At the DFT (r2SCAN) level, Au-site Ni ($\mathrm{Ni_{Au}}$) (8-fold site) in Sr$_{3}$Au$_{9}$Ag$_{2}$ in C2/m (1 out of 18) shows a density of states within about 0.4 eV of the Fermi level of 0.317 states/eV per atom.
According to r²SCAN+rVV10, FeNiTe in P-3m1 has an elastic constant C13 of 17.28 GPa, an elastic constant C33 of 50.36 GPa, an elastic constant C44 of 16.63 GPa, an orbital moment of the most magnetic element of 0.053 μB and a Poisson's ratio (Hill average) of 0.286.
According to DFT (PBEsol), a neutral Na-site vacancy ($\mathrm{V_{Na}}$) (site 2 of 3) in Na$_{3}$HgF$_{6}$ in R3 (30-atom host supercell) (remark: doubtful: the average over energy may be far from the value at the Fermi level itself, and can even change the other way) has a density of states within about 0.4 eV of the Fermi level of 0.572 states/eV per atom.
According to r²SCAN+SOC, Ag$_{3}$AsO$_{4}$ (trisilver arsenate) in P$\bar{4}$3n (remark: doubtful: the average over energy may be far from the value at the Fermi level itself, and can even change the other way) has a density of states within about 0.4 eV of the Fermi level of 0.238 states/eV per atom.
According to MGGAC, juangodoyite Na$_{2}$CuC$_{2}$O$_{6}$ (remark: doubtful: the moment doesn't fit the electron count, so bands are partly filled on this k-mesh) has a largest spin moment on one atom of 0.693 μB.
According to DFT (PBEsol), a neutral Si-site vacancy ($\mathrm{V_{Si}}$) (site 2 of 5) in SnSi$_{5}$CGe$_{5}$ in Pmm2 (48-atom host supercell) has a density of states within about 0.4 eV of the Fermi level of 0.212 states/eV per atom.
According to hybrid DFT (HSE06), C substituting for N (site 2 of 3) in Mg3CrN4 in Pmn21 (1 in 16) has a lattice constant a of 6.534 Å, a lattice constant b of 5.664 Å, a lattice constant c of 5.201 Å, a mean distance from the doped site to its nearest neighbour of 1.746 Å and a change in volume per atom of 1.110 %.
According to DFT (r2SCAN), a neutral Pt-on-Mg antisite in Mg3Y3PtCuZn in P3 (27-atom cell) has a mean outward shift of the defect site's first shell of neighbours of -0.074 Å and a largest shift of a host atom of 0.185 Å.
At the DFT (PBEsol) level, Sc$_{8}$As$_{3}$Te$_{3}$Se in R$\bar{3}$m shows a density of states within about 0.4 eV of the Fermi level of 0.533 states/eV per atom.
According to MN15-L, Si-site Pd ($\mathrm{Pd_{Si}}$) in beta-cristobalite silicon(IV) oxide in I$\bar{4}$2d (1 out of 16) has a net spin moment of the cell of 2 μB and a largest spin moment on one atom of 0.947 μB.
At the HISS level, the (010) facet of Ag$_{2}$GaS$_{3}$ in Cc (slab thickness = 17.9 Å) (remark: doubtful: it includes the strain energy of another functional's geometry) shows a surface energy of 0.48 J/m2.
According to HISS, the (001) facet of SnZnO$_{2}$ in P$\bar{1}$ (slab thickness = 4.4 Å) has a theoretical smallest direct gap of 3.877 eV.